Calculated properties

| formula | symmetry | case | theory | result |
|---|---|---|---|---|
| ZrTaC2 | P4/mmm | - | PBEsol | c13 113.2 GPa; c33 664.3 GPa; c44 186.4 GPa; free-carrier plasma energy averaged over all directions 6.353 eV; bare in-plane plasma frequency ωp,ab 6.249 eV; c-axis Drude plasma frequency 6.556 eV |
| trigonal AlGeHSr | P3m1 | (0001) plane strained biaxially by +1% | PBEsol | c13 21.04 GPa; c33 57.15 GPa; c44 42.39 GPa; total energy per atom referenced to zero strain 1.867 meV/atom; avg. in-plane stress (+ = tension) 1.586 GPa; Poisson's ratio (Hill) 0.170 |
| tetragonal AlGa2PSb2 | I-4m2 | - | PBEsol | c13 43.96 GPa; c33 95.15 GPa; c44 41.60 GPa; Poisson's ratio (Hill) 0.261; theoretical Vickers hardness (Hv, empirical model) 5.160 GPa; polycrystalline longitudinal sound velocity 4.728 km s⁻¹ |
| tetragonal MoNb2Ru | P4/mmm | - | PBEsol | c13 149.7 GPa; c33 430.9 GPa; c44 79.97 GPa; free-carrier plasma energy averaged over all directions 4.393 eV; bare in-plane plasma frequency ωp,ab 4.483 eV; c-axis Drude plasma frequency 4.209 eV |
| tetragonal MgSe3Zn2 | I-4m2 | - | LDA | c13 53.80 GPa; c33 86.99 GPa; c44 30.95 GPa; Poisson's ratio (Hill) 0.334; polycrystalline longitudinal sound velocity 4.490 km s⁻¹; speed of sound (shear waves, polycrystal) 2.244 km s⁻¹ |
| hexagonal CuIr | P-6m2 | - | PBEsol | c13 158.1 GPa; c33 400.0 GPa; c44 62.85 GPa; free-carrier plasma energy averaged over all directions 6.024 eV; bare in-plane plasma frequency ωp,ab 6.675 eV; c-axis Drude plasma frequency 4.446 eV |
| InAl2P2As | P3m1 | - | PBEsol | c13 41.21 GPa; c33 145.2 GPa; c44 32.53 GPa; Poisson's ratio (Hill) 0.283; theoretical Vickers hardness (Hv, empirical model) 5.687 GPa; polycrystalline longitudinal sound velocity 5.794 km s⁻¹ |
| trigonal CHfMoP | P3m1 | - | PBEsol | c13 131.0 GPa; c33 513.7 GPa; c44 122.8 GPa; free-carrier plasma energy averaged over all directions 3.198 eV; bare in-plane plasma frequency ωp,ab 3.806 eV; c-axis Drude plasma frequency 1.306 eV |
| AlH3 | R-3c | at 5 GPa | PBEsol | c13 34.34 GPa; c33 153.6 GPa; c44 69.56 GPa; Poisson's ratio (Hill) 0.141; polycrystalline longitudinal sound velocity 8.969 km s⁻¹; speed of sound (shear waves, polycrystal) 5.797 km s⁻¹ |
| rhombohedral N2TiZr | R-3m | - | PBEsol | c13 191.8 GPa; c33 465.6 GPa; c44 204.8 GPa; Poisson's ratio (Hill) 0.244; polycrystalline longitudinal sound velocity 8.750 km s⁻¹; speed of sound (shear waves, polycrystal) 5.093 km s⁻¹ |
| rhombohedral CsTe2Y | R-3m | - | PBEsol | c13 19.73 GPa; c33 56.96 GPa; c44 20.68 GPa; Poisson's ratio (Hill) 0.256; polycrystalline longitudinal sound velocity 3.169 km s⁻¹; speed of sound (shear waves, polycrystal) 1.816 km s⁻¹ |
| InGaN2 | P3m1 | +1.2% biaxial strain in the (0001) plane | PBEsol | c13 88.05 GPa; c33 287.6 GPa; c44 61.66 GPa; total energy per atom referenced to zero strain 3.077 meV/atom; avg. in-plane stress (+ = tension) 3.467 GPa; Poisson's ratio (Hill) 0.290 |